First-principles data

DD-PBE0 on HSE06 geometries run on monoclinic HfO2 (P21/c, monoclinic), substitutional Au impurity at the Hf site, charge +2, spin 1/2, about C1 symmetry, nucleus: O with 1 Au at 2.07 Å and 3 Hf at 2.23 to 2.54 Å, 2.55 Å from the atom with the most spin finished: isotropic ¹⁷O hyperfine coupling a = -11.2 MHz, axial ¹⁷O hyperfine coupling b (A∥ = a + 2b) = -9.76 MHz, quadrupole coupling eQVzz/h of ¹⁷O = -8.08 MHz, net spin on the atom (in its Voronoi cell) = 0.057 electrons
r2SCAN on HSE06 geometries run on α-quartz O2Si, As–F defect pair (As_{Si}–F_{O}), charge +1, spin 1/2, about C1 symmetry, nucleus: O with 2 Si at 1.61 to 1.63 Å, 3.13 Å from the atom with the most spin (remark: this charge is never the stable one; in a test radical the isotropic part was over 25% off the all-electron value) finished: isotropic ¹⁷O hyperfine coupling a = -5.24 MHz, axial ¹⁷O hyperfine coupling b (A∥ = a + 2b) = -1.79 MHz